Simulation summary

| crystal | symmetry | functional | remark | formation energy referenced to the P$\bar{6}$m2 phases of TaZn$_3$ and NbZn$_3$ [meV atom⁻¹] |
|---|---|---|---|---|
| ordered Ta$_{0.25}$Nb$_{0.75}$Zn$_3$ | No. 187 | HSE06 | doubtful: the cell and its end members may not have kept one structure | 1.404 |